First-principles data

Crystal & Space group & Case & Theory & Result \\
\hline
Ti3MoN2 & Imm2 & (100) surface, 4.1 Å film & LDA & mean nearest-neighbour (NN) spacing 2.018 Å; separation of the film's two opposite outermost atomic planes 2.621 Å; separation of the closest pair of atoms 1.983 Å \\
molybdenum tin silicide (MoSnSi) & P3$_{2}$12, no. 153 & (0001) surface plane, 4.7 Å slab & PBEsol & mean nearest-neighbour (NN) spacing 2.554 Å; separation of the film's two opposite outermost atomic planes 3.553 Å; separation of the closest pair of atoms 2.419 Å \\
tin sulfide (SnS$_{2}$) & I$\bar{4}$2d, no. 122 & (110) surface plane, 10.8 Å slab & PBE & mean nearest-neighbour (NN) spacing 2.377 Å; separation of the film's two opposite outermost atomic planes 10.57 Å; separation of the closest pair of atoms 2.230 Å \\
Mg4ZnO5 & - & (100) film, about 13 Å thick ({211} on the underlying cubic axes), with Sn for the outermost Mg & PBEsol & mean nearest-neighbour (NN) spacing 2.034 Å; z$_{max}$ − z$_{min}$ of the atomic positions 12.52 Å; substituent–host nearest-neighbor distance in the film 2.105 Å \\
WC-type MoC & - & (11$\bar{2}$0) surface plane, 8.7 Å slab & PBEsol & mean nearest-neighbour (NN) spacing 2.113 Å; separation of the film's two opposite outermost atomic planes 7.047 Å; separation of the closest pair of atoms 2.019 Å \\
Hf$_{2}$TeSe$_{3}$ & P$\bar{3}$m1, no. 164 & ultrathin sheet, 2L & PBE+D3(BJ) & mean nearest-neighbour (NN) spacing 2.706 Å; z$_{max}$ − z$_{min}$ of the atomic positions 10.07 Å; mean interlayer d-spacing 6.303 Å \\
cadmium oxide (CdO) & Fm$\bar{3}$m, no. 225 & (001) surface plane, 11.7 Å slab & PBEsol & mean nearest-neighbour (NN) spacing 2.348 Å; separation of the film's two opposite outermost atomic planes 9.428 Å; separation of the closest pair of atoms 2.340 Å \\
Al-Ag compound Al$_{3}$Ag & Pm$\bar{3}$m, no. 221 & (111) surface plane, 11.6 Å slab & PBEsol & mean nearest-neighbour (NN) spacing 2.836 Å; separation of the film's two opposite outermost atomic planes 9.474 Å; separation of the closest pair of atoms 2.822 Å \\